With rev-vdW-DF2, we obtain for CrSSe [No. 156] a net moment of 0.70 μB/atom.